crystal & case & theory & remark & specific surface energy (mean of both faces) [J m-2] & ΔE vs. bulk monoclinic (P21/c) [meV per cation] & energy of the parent bulk crystal relative to the bulk monoclinic (P21/c) phase [meV per cation] & absolute vacuum-level difference between the two surfaces [eV] \\
\hline
freestanding HfO$_2$ membrane with (100) faces and 8 cation layers, derived from the polar oIII polymorph (Pca2_1) & bulk polarization along c, pristine surfaces & r2SCAN on r2SCAN+rVV10 geometries & not checked against measurements & 1.71 & 398.5 & 61.7 & 0.00 \\